{"formula": "SnBiSbSe4", "case": "sheet", "xc": "DFT-PBEsol", "remark": "doubtful", "CBM depth below vacuum [eV]": 5.4}
{"formula": "zinc-blende GaP", "sg": "F-43m", "case": "(110) surface, 11.5 Å film", "xc": "DFT-PBEsol", "CBM depth below vacuum [eV]": 4.3, "experiment": "electron affinity 3.45 eV (single crystal, (110) face, cleaved surface, approximate preliminary value, photoemission)"}
{"formula": "MoSSe", "sg": "P-3m1", "case": "atomically thin sheet, 1-layer slab", "xc": "r²SCAN+rVV10", "remark": "doubtful", "CBM depth below vacuum [eV]": 3.7}
{"formula": "In3Ga3S2Se4", "sg": "Cm", "case": "sheet, 1 layer", "xc": "PBE+D3", "CBM depth below vacuum [eV]": 4.0}
{"formula": "BiSbI5Br", "case": "atomically thin sheet", "xc": "DFT-PBE", "remark": "doubtful", "CBM depth below vacuum [eV]": 4.0}
{"formula": "YCrO3", "sg": "Pnma", "case": "(100) surface, 11.0 Å film", "xc": "DFT-PBEsol", "remark": "not the ground state", "CBM depth below vacuum [eV]": 3.5}
{"formula": "ordered Ga0.5Al0.5P(11-20) surface", "sg": "P3m1", "case": "3.9 Å slab", "xc": "PW91", "CBM depth below vacuum [eV]": 3.7}
{"formula": "ordered Ge0.5Si0.5O2(010) surface", "sg": "Cmmm", "case": "12.3 Å slab", "xc": "DFT-PBEsol", "CBM depth below vacuum [eV]": 5.4}
{"formula": "ordered PbS0.5Se0.5(100) surface", "sg": "Pmn2_1", "case": "8.6 Å slab", "xc": "DFT-PBEsol", "CBM depth below vacuum [eV]": 3.6}
{"formula": "ZnTe", "sg": "F-43m", "case": "(110) surface, 13.1 Å film", "xc": "DFT-PBE", "CBM depth below vacuum [eV]": 3.6, "experiment": "ZnTe (F-43m): electron affinity 3.5 eV (approximate value)"}
{"formula": "MgHg3ZnTe5", "sg": "Imm2", "case": "(100) surface, 9.1 Å film", "xc": "DFT (r2SCAN)", "CBM depth below vacuum [eV]": 4.0}
{"formula": "ZrSnS4", "sg": "P2/m", "case": "sheet, 1 layer", "xc": "DFT (LDA)", "CBM depth below vacuum [eV]": 6.6}
{"formula": "ZnSiCS(11-20) surface", "sg": "R3m", "case": "9.9 Å slab", "xc": "PBEsol+D3(BJ)", "CBM depth below vacuum [eV]": 3.9}
{"formula": "epsilon-gallium telluride", "sg": "P-6m2", "case": "atomically thin sheet, layer count 3", "xc": "DFT-PBE", "CBM depth below vacuum [eV]": 4.1}
{"formula": "TiO2", "sg": "Pnma", "case": "(001) surface, 13.5 Å film", "xc": "WC", "CBM depth below vacuum [eV]": 3.8, "experiment": "TiO2 (phase not stated): electron affinity 4.2 eV (approximate, solar cell photoanode)"}
{"formula": "CuInP2Se6 (CIPSe)", "sg": "P-31c", "case": "atomically thin sheet, 1-layer slab", "xc": "PBE+D3(BJ)", "CBM depth below vacuum [eV]": 4.4}
{"formula": "TaVO5(010) surface", "sg": "P2_1/m", "case": "7.4 Å slab", "xc": "hybrid DFT (HSE06)", "CBM depth below vacuum [eV]": 4.6}
{"formula": "InAlPAs", "sg": "R3m", "case": "(11-20) surface, 16.3 Å film", "xc": "DFT-PBEsol", "CBM depth below vacuum [eV]": 4.2}
{"formula": "NaCl-type lithium bromide(001) surface", "case": "13.8 Å slab", "xc": "HSE06@PBE", "CBM depth below vacuum [eV]": 1.4}
{"formula": "Ga3P2As(11-20) surface", "sg": "P3m1", "case": "5.8 Å slab", "xc": "HSE06@PBE", "CBM depth below vacuum [eV]": 4.7}
{"formula": "InAs (indium arsenide)", "case": "thin film exposing the (110) face, film thickness ~13 Å", "xc": "DFT-PBE", "CBM depth below vacuum [eV]": 4.2}
{"formula": "ScSbTe3", "sg": "P2/m", "case": "atomically thin sheet, layer count 3", "xc": "DFT (LDA)", "CBM depth below vacuum [eV]": 5.2}
{"formula": "SrFe2As2 (Sr-122)", "sg": "I4/mmm", "case": "(101) surface plane, 3.8 Å slab", "xc": "DFT (LDA)", "remark": "doubtful", "CBM depth below vacuum [eV]": 4.4}
{"formula": "AlGa2N3", "sg": "Fmm2", "case": "atomically thin sheet, layer count 2", "xc": "r²SCAN+rVV10", "CBM depth below vacuum [eV]": 3.0}
{"formula": "In3P2Sb(010) surface", "sg": "Imm2", "case": "12.9 Å slab", "xc": "DFT-PBE", "CBM depth below vacuum [eV]": 4.1}
{"formula": "wurtzite InN", "sg": "P63mc", "case": "(11-20) surface, 5.4 Å film", "xc": "HSEsol", "CBM depth below vacuum [eV]": 4.8, "experiment": "InN (P63mc): electron affinity 5.8 eV"}
{"formula": "W2MoS5Se", "case": "atomically thin sheet", "xc": "DFT-PBE", "remark": "doubtful", "CBM depth below vacuum [eV]": 4.1}
{"formula": "ordered Ga0.5Al0.5N(110) surface", "sg": "P4/mmm", "case": "6.2 Å slab", "xc": "DFT (LDA)", "CBM depth below vacuum [eV]": 4.3}
{"formula": "Al2InN3", "sg": "P-3m1", "case": "(10-10) surface, 5.2 Å film", "xc": "hybrid DFT (HSE06)", "remark": "doubtful: the k-points may have missed a band edge, or a crossing of bands", "CBM depth below vacuum [eV]": 3.7}
{"formula": "GaAlO3", "case": "(100) film, about 12 Å thick (on the ordered crystal's own axes)", "xc": "DFT-PBE", "CBM depth below vacuum [eV]": 3.9}
{"formula": "MoSTe", "sg": "Cm", "case": "sheet, 2 layers", "xc": "rVV10", "remark": "doubtful", "CBM depth below vacuum [eV]": 4.7}
{"formula": "WMoS2Se2", "sg": "Pm", "case": "atomically thin sheet, layer count 2", "xc": "HSE06@PBE", "remark": "doubtful", "CBM depth below vacuum [eV]": 3.1}